Calculated properties

[RPBE//r2SCAN+rVV10] Mo(110) with a terrace Br coverage of 3.6 nm⁻², etch step *MoBr3 + *Br → MoBr4(g) (the Mo is an adatom, and takes Br from the terrace), 1.12 nm² surface cell (remark: not checked against measurements; the open-shell product is less sure): desorption energy of the product molecule = 3.68 eV
[rev-vdW-DF2//r2SCAN+rVV10] Ru(0001) with 1.0 Cl per nm² on its terrace, etch step *RuO2 + *Cl → RuO2Cl(g) (the Ru is an adatom, and takes Cl from the terrace), 1.01 nm² cell (remark: not checked against measurements; a structure isn't fully relaxed; its electronic state is in doubt; the open-shell product is less sure): desorption energy of the product molecule = 4.22 eV
[HSE06-D3(BJ)//r2SCAN+rVV10 with a ωB97M-V cluster correction] α-quartz SiO2(0001) slab at a geminal hydroxyl coverage of 9.7 OH/nm², etch step (*O)2Si(OH)2 + H2O(g) + H2O(g) → (*O)Si(OH)3 + *OH + H2O(g) (H2O breaking the Si-O back bond, with a second H2O as the proton's relay), 1.44 nm² surface cell (remark: not checked against measurements; a better way to the gas may need less): desorption energy E_des of the volatile product = 0.59 eV
[rev-vdW-DF2//r2SCAN+rVV10] Cl-covered Si(001)-2×1, reaction SiH4(g) + Cl* → H* + SiH3Cl(g) (exchange with a surface group; the two bonds swap partners) at a surface Ge atom next to Si, 2.36 nm² cell (remark: not checked against measurements; includes a rearrangement after desorption; other bonds change too): desorption energy E_des (gaseous product) = -0.12 eV
[rev-vdW-DF2//r2SCAN+rVV10] Pt(111) with a terrace F coverage of 0.9 nm⁻², etch step *Pt + *F → PtF(g) (the Pt is an adatom, and takes F from the terrace), 1.07 nm² surface cell (remark: not checked against measurements; its electronic state is in doubt; the open-shell product is less sure): desorption energy of the product molecule = 4.67 eV
[HSE06-D3(BJ)//r2SCAN+rVV10] pristine NiO(100) surface, etch step *Ni + *OH + HBr(g) → *Ni-Br + H2O(g) (HBr turning OH into H2O; once the site has reacted with 1 HBr), 1.38 nm² surface cell (remark: not checked against measurements; includes a rearrangement after desorption; no Hubbard U): desorption energy of the product molecule = -0.19 eV
[RPBE//r2SCAN+rVV10] hydroxylated monoclinic HfO2(-111), with 2.3 terminal OH and 2.3 bridging OH per nm², reaction O-H* + Hf(NEt2)4 → O-Hf(NEt2)3* + HNEt2 (first ligand exchange), 1.31 nm² cell (remark: not checked against measurements; includes a rearrangement after desorption): desorption energy E_des (gaseous product) = -0.91 eV
[RPBE//r2SCAN+rVV10] Ir(111) with 1.0 O per nm² on its terrace, etch step *IrO + *O → IrO2(g) (the Ir is an adatom, and takes O from the terrace), 1.02 nm² cell (remark: not checked against measurements; a structure isn't fully relaxed; the open-shell product is less sure): desorption energy of the gas-phase product from its most stable adsorbed configuration found = 2.93 eV
[ωB97M-V//r2SCAN+rVV10] hydrogen-covered germanium (001) 2×1 surface, reaction H* + H* → H2(g) (recombinative desorption; both atoms leave one Ge atom) with both atoms from the first of two neighbouring top atoms that aren't dimerised (GeH-H and GeH-H), 2.56 nm² surface cell (remark: not checked against measurements; includes a rearrangement after desorption): desorption energy E_des (gaseous product) = -0.05 eV
[rev-vdW-DF2//r2SCAN+rVV10] NiAl(110) with 1.1 F per nm² on its terrace, etch step *AlF2 + *F → AlF3(g) (the Al is an adatom, and takes F from the terrace), 0.92 nm² cell (remark: not checked against measurements): desorption energy of the product molecule = 1.31 eV, desorption energy of the gas-phase product from its most stable adsorbed configuration found = 1.85 eV
[ωB97M-V//r2SCAN+rVV10] Si(100)-(2×1) passivated with one H per dimer atom (two per dimer), etch step (*Si)2(*SiH)SiF + HF(g) + HF(g) → (*Si)2SiF2 + *SiH2 + HF(g) (HF breaking the Si-Si dimer bond, with a second HF as the proton's relay), 1.18 nm² surface cell (remark: not checked against measurements; a better way to the gas may need less; other bonds change too; the product probably lies well above its usual form): desorption energy of the product molecule = 0.29 eV
[ωB97M-V//r2SCAN+rVV10 with a CCSD(T) cluster correction] Cl-terminated Si0.75Ge0.25(001)-(2×1), pseudomorphically strained to Si (−1.0%), reaction SiH4(g) + Cl* → H* + SiH3Cl(g) (exchange with a surface group; the two bonds swap partners) at a surface Si atom, 2.36 nm² surface cell (remark: not checked against measurements; includes a rearrangement after desorption; one random arrangement of the alloy): desorption energy E_des (gaseous product) = 0.09 eV
[HSE06-D3(BJ)//r2SCAN+rVV10] H-covered AlN(000-1), reaction Mg(C5H5)2(g) + H* → MgC5H5* + C5H6(g) (exchange with a surface group; the molecule's C atom bonds to the surface group's H atom, and the rest of the molecule stays on the surface) at a surface N atom, H on three top atoms in four, 1.00 nm² cell (remark: not checked against measurements; includes a rearrangement after desorption): desorption energy E_des (gaseous product) = -0.37 eV
[rev-vdW-DF2//r2SCAN+rVV10] fluorinated (10-10) facet of wurtzite-phase ZnO carrying 11.9 F per square nanometre, ligand transfer F* + Si(CH3)3(NMe2) → NMe2* + SiF(CH3)3, which hands NMe2 to a top Zn atom (originally bonded to 4 F and 1 O), 1.34 nm² surface cell (remark: not checked against measurements; includes a rearrangement after desorption; its electronic state is in doubt; the path was followed in a higher electronic state; the surface is metastable, as it has a lower form): desorption energy of the product molecule = -0.47 eV
[rev-vdW-DF2//r2SCAN+rVV10] bare tetragonal SrTiO3(001), SrO-ended, etch step *OH + *OH → *O + H2O(g) (H2O forming from OH and a neighbouring OH; once the site has reacted with 2 HF), 1.21 nm² cell (remark: not checked against measurements; a better way to the gas may need less): desorption energy of the product molecule = 1.00 eV
[HSE06-D3(BJ)//r2SCAN+rVV10] amorphous Si3N4 with 4.3 NH2 and 4.3 NH per nm², etch step (*N)2(*NH)Si(NH2) + H2O(g) → (*N)2(*NH)Si(OH) + NH3(g) (H2O replacing NH2), at the Si that starts bonded to N at 1.71, N at 1.71, N at 1.81 and N at 1.85 Å, whose 1.71 Å bond breaks, 1.16 nm² cell (remark: not checked against measurements; a better way to the gas may need less; its edge-sharing tetrahedra may be unusually reactive; one patch of a glass that a learned potential made; one site of one small amorphous model; other bonds change too; the surface is metastable, as it has a lower form): desorption energy E_des of the volatile product = 0.57 eV
[RPBE//r2SCAN+rVV10] W(110) with 0.9 Br per nm² on its terrace, etch step *WBr3 + *Br → WBr4(g) (the W is an adatom, and takes Br from the terrace), 1.13 nm² cell (remark: not checked against measurements; the open-shell product is less sure): desorption energy of the gas-phase product from its most stable adsorbed configuration found = 3.57 eV
[rev-vdW-DF2//r2SCAN+rVV10] pristine IrO2(110) surface, etch step *Ir + *OH + HCl(g) → *Ir-Cl + H2O(g) (HCl turning OH into H2O; once the site has reacted with 1 HCl), 1.20 nm² surface cell (remark: not checked against measurements; a better way to the gas may need less; its electronic state is in doubt): desorption energy of the product molecule = 2.28 eV
[ωB97M-V//r2SCAN+rVV10] H-capped InP(001)-2×2, reaction In(CH3)3(g) + H* → In(CH3)2* + CH4(g) (exchange with a surface group; the molecule's C atom bonds to the surface group's H atom, and the rest of the molecule stays on the surface) at a surface P atom, 1 H/dimer, cell area 1.39 nm² (remark: not checked against measurements; includes a rearrangement after desorption): desorption energy E_des (gaseous product) = -0.38 eV
[r2SCAN+rVV10] hydroxylated (0001) surface of α-Al2O3 with a bridging OH density of 15.3 nm⁻², reaction O-H* + Zr(NMe2)4 → O-Zr(NMe2)3* + HNMe2 (first ligand exchange), 1.37 nm² surface cell (remark: not checked against measurements; includes a rearrangement after desorption): desorption energy E_des (gaseous product) = -0.12 eV
[ωB97M-V//r2SCAN+rVV10] pristine In0.5Ga0.5As(110) surface, etch step *AsH2 + *AsH → *As + AsH3(g) (AsH3 forming from AsH2 and a neighbouring AsH; once the site has reacted with 3 HF), 1.46 nm² surface cell (remark: not checked against measurements; a better way to the gas may need less; the alloy is an ordered stand-in): desorption energy of the product molecule = 0.94 eV
[rev-vdW-DF2//r2SCAN+rVV10] amorphous Ta2O5 with 4.7 OH per nm², reaction O-H* + AlEt3 → O-AlEt2* + C2H6 (first ligand exchange), 1.27 nm² cell (remark: not checked against measurements; includes a rearrangement after desorption; one patch of a glass that a learned potential made): desorption energy E_des (gaseous product) = -0.55 eV
[HSE06-D3(BJ)//r2SCAN+rVV10] LaF3(0001), ligand transfer F* + Hhfac → hfac* + HF, which hands hfac to a top La atom (originally bonded to 9 F), 1.33 nm² cell (remark: not checked against measurements; includes a rearrangement after desorption): desorption energy of the product molecule = -0.08 eV
[HSE06-D3(BJ)//r2SCAN+rVV10] H-covered Si(001)-2×1, with one Ga atom just under the site, reaction H* + H* → H2(g) (recombinative desorption) at the two atoms of one dimer (Si-H and Si-H), 2.36 nm² surface cell (remark: not checked against measurements): desorption energy E_des (gaseous product) = 0.07 eV
[RPBE//r2SCAN+rVV10] hydroxylated anatase TiO2(001) (4.7 terminal OH nm⁻²), reaction O-H* + AlMe3 → O-AlMe2* + CH4 (first ligand exchange), 1.28 nm² surface cell (remark: not checked against measurements; includes a rearrangement after desorption; other bonds change too): desorption energy E_des (gaseous product) = -0.37 eV
[RPBE//r2SCAN+rVV10] Ta(110) with a terrace Cl coverage of 0.8 nm⁻², etch step *TaCl3 + *Cl → TaCl4(g) (the Ta is an adatom, and takes Cl from the terrace), 1.23 nm² surface cell (remark: not checked against measurements; its electronic state is in doubt; the open-shell product is less sure): desorption energy of the product molecule = 2.51 eV